- Lu-doped wurtzite GaN with Lu on 33.3% of cation sites, (0001) layer biaxially strained by +2%, one quasi-random Ga32Lu16N48 structure, one polar domain: LDA (remark: not checked against measurements) e33 piezoelectric coefficient 2.41 C/m2, e31 piezoelectric coefficient -0.55 C/m2, e15 piezoelectric coefficient -0.19 C/m2, clamped-film piezoelectric coefficient e31,f -2.00 C/m2
- C diffusion along the coherent interface of Cu(111) with two sheets of h-BN, near-coincidence 1:1 cell, rotated through 0°, BN layer under 0.7% and 0.7% in-plane strain: RPBE+D4 (remark: the same calculation in r2SCAN missed its lab check; an idealized interface) diffusion activation energy along [-101], including any defect formation 0.22 eV, diffusion activation energy along [1-21], including any defect formation 0.22 eV, activation energy difference relative to bulk diffusion, along the easiest direction -1.01 eV, ΔQ + E_seg for the direction of lowest activation energy, with ΔQ = Qgb − Q_bulk -1.35 eV
- GaP (gallium monophosphide), defect pair of an oxygen atom occupying a phosphorus lattice site and a silicon atom occupying a gallium lattice site (O(P)–Si(Ga)), charge -1, spin 1/2, about C1 symmetry, nucleus: Ga with 4 P at 2.37 to 2.39 Å, 7.09 Å from the atom with the most spin: HSE06 (remark: this charge is never the stable one) N↑ − N↓ in the atom's Voronoi cell 0.039 electrons, net s-electron spin within the atom's projector augmented-wave sphere 0.014 electrons, Np↑ − Np↓ in the atom's PAW sphere 0.014 electrons, integrated d spin density inside the atomic PAW sphere 0.003 electrons
- cubic ZrN (zirconium(III) nitride) in Fm-3m, cubic, tensile axis ∥ [111], all other σij = 0: r2SCAN min. phonon freq. (15% tensile strain, small-supercell q-points, excl. Γ acoustic modes, imaginary if < 0) 2.37 THz, min. phonon freq. (17.5% tensile strain, small-supercell q-points, excl. Γ acoustic modes, imaginary if < 0) 1.63 THz